Calculated properties

Q: What does r²SCAN give for CaNi3Ge2 (P63/mmc)?
A: The shear modulus is 41.9 GPa, the Young's modulus is 111 GPa, the Poisson ratio is 0.32, the density is 6.45 g/cm³, the hydrostatic bulk modulus is 99.6 GPa and the universal anisotropy index is 0.71.

Q: What does r2SCAN+rVV10 give for SrSn3Se4 (strontium tin selenide) (Pm)?
A: The shear modulus is 19.6 GPa, the Young's modulus is 49.1 GPa, the Poisson ratio is 0.25, the density is 5.69 g/cm³, the hydrostatic bulk modulus is 31.4 GPa and the universal anisotropy index is 2.0.